Simulation summary

* LaAlO3 in the amorphous state, reaction La-O + NH3 → La-NH2 + H-O of one molecule with one La-O bond, encounter complex before reaction at one 2.28 Å bond selected for a low-lying TS, attacked La centre with 6 O ligands, departing O linked to 3 La at 103° and 114° to that bond: r²SCAN+rVV10 (remark: a learned potential made the glass; other bonds change too) attacked-La Bader charge 2.11 e, QTAIM charge of the leaving O atom -1.34 e, net Bader charge on the reacting molecule's N -1.47 e, transferred-H Bader charge 0.44 e
* gaseous PtBr(CO)⁻, singlet, anion of: bromo(carbonyl)platinum: ωB97X-D3(BJ) Hirshfeld atomic charge of Pt -0.20 e, Hirshfeld atomic charge of Br -0.50 e, Hirshfeld fragment charge of CO -0.30 e
* diamond cubic Si [Fd-3m], As on Si's site next to interstitial F, in its lowest form at each charge: HSE06 (remark: the pair may not be bound) (+2/0) charge transition level above the VBM at -1.5% hydrostatic volume change 0.231 eV, (+2/0) charge transition level above the VBM at +1.5% hydrostatic volume change 0.289 eV, charge transition level ε(+2/0) relative to the VBM at -2% biaxial strain in the (001) plane, most favorable defect orientation 0.120 eV, charge transition level ε(+2/0) relative to the VBM at +2% biaxial strain in the (001) plane, most favorable defect orientation 0.145 eV, ε(+2/0) − E_VBM for the lowest-energy orientation under [110] uniaxial stress at -1% strain 0.196 eV, ε(+2/0) − E_VBM for the lowest-energy orientation under [110] uniaxial stress at +1% strain 0.254 eV
* reaction Rh(acac)(cod)(g) + 11/2 N2H4(g) → Rh(s) + 11 HCN(g) + 2 CO(g) + 15 H2(g), acac: acetylacetonate, cod: 1,5-cyclooctadiene: rev-vdW-DF2 (remark: this method missed its lab check, putting depositions too far uphill) ΔEel for the reaction 16.85 eV, ΔrG at 200 °C, pi = 1 bar for every gas -1.94 eV, ΔrG at 300 °C, pi = 1 bar for every gas -4.99 eV, ΔrG at 400 °C, pi = 1 bar for every gas -8.07 eV